Computed values

compound; space group; system; method; remark; result; expt.
BAs; -; two-dimensional crystal; r²SCAN; -; "lattice constant a 3.369 angstrom; thickness d from the bottommost to the topmost atom 0.000 angstrom"; -
SnSi3Ge4; Pmm2; neutral Sn-on-Ge antisite (next to 4 Si), 32-atom cell; GGA-PBEsol; -; "computed largest spacing between adjacent energy levels near the Fermi level 0.248 eV; computed ε(lowest unoccupied) − ε(highest occupied) 0.248 eV"; -
(100)-oriented O'3-NaNiO2 surface; C2/m; 7.5 Å thick film; r²SCAN; -; surface energy per unit area 1.3 J m-2; -
(100)-oriented trirutile-type MgTa2O6 surface; -; 9.5 Å thick film; GGA-PBEsol; -; E_vac − E_VBM 8.1 eV; -
(110)-oriented ordered Hf0.5Zr0.5O2 surface; I41/a; 3.6 Å thick film; GGA-PBE; -; E_vac − E_VBM 6.2 eV; -
BC2N; Pmm2; neutral N-on-B antisite, 32-atom cell, from the pure elements; GGA-PBE; doubtful: it includes the strain energy of another functional's geometry; E_form 6.3 eV; -
(110)-oriented ordered PbS0.5Se0.5 surface; P4/mmm; 9.0 Å thick film; PW91; doubtful: it includes the strain energy of another functional's geometry; surface energy per unit area 0.2 J m-2; -
MnZnBr4; P2/m; two-dimensional crystal, 2 ML; rev-vdW-DF2; -; electron affinity χ 4.8 eV; -
(010)-oriented TiSi surface; Cmmm; 8.2 Å thick film; r²SCAN; -; mean density of states in a window of roughly ±0.2 eV centred on EF 0.756 states/eV per atom; -
BiSbSeTe2; P2/m; two-dimensional crystal, 1L; rev-vdW-DF2; -; electron affinity χ 4.6 eV; -
ilmenite CdSnO3; R-3; (0001) surface, 5.0 Å film; vdW-DF-cx; -; computed min. direct gap 2.034 eV; bulk CdSnO3 (ilmenite, R-3): band gap 3.07 eV
Sr2FeH6; Fm-3m; neutral Fe vacancy, 36-atom supercell, referenced to the pure elements; PET-OMat-S+D3(BJ) (machine-learned potential); -; E_form 3.7 eV; -